compound & space group & case & method & remark & net spin on the atom (in its Voronoi cell) [electrons] \\
\hline
hexagonal La2O3 & P-3m1 & F on O's site next to Ge on La's site, charge -1, spin 1/2, on the O site with 4 La at a mean 2.39 Å, about C1 symmetry, nucleus: La with 7 O at 2.34 to 3.10 Å, 3.72 Å from the atom with the most spin & r2SCAN on HSE06 geometries & this charge is never the stable one & 0.033 \\
Si & - & substitutional Sb neighboring substitutional Te, charge 0, spin 1/2, about C3v symmetry, nucleus: Si with 4 Si at 2.34 to 2.36 Å, 5.75 Å from the atom with the most spin, mean of 3 alike & PBEsol on HSE06 geometries & the cell is far too small for this state & 0.005 \\
alpha-Al2O3 & - & substitutional N impurity at the O site neighboring Cu at an interstitial site, charge +3, spin 3/2, about C1 symmetry, nucleus: Cu with 5 O at 1.91 to 1.98 Å, 1 N at 1.93 Å and 1 Al at 2.28 Å, part of the defect, 1.93 Å from the atom with the most spin & PBEsol on HSE06 geometries & - & 0.844 \\
4H-SiC & - & substitutional Cl impurity at the C site neighboring a substitutional Ti impurity at the Si site, 4H polytype, charge +2, spin 1/2, on the quasi-cubic site of C and the quasi-cubic site of Si, about Cs symmetry, nucleus: Si with 3 C at 1.82 to 1.83 Å and 1 Cl at 2.28 Å, 3.9 Å from the atom with the most spin, mean of 2 alike & PBEsol on HSE06 geometries & - & 0.024 \\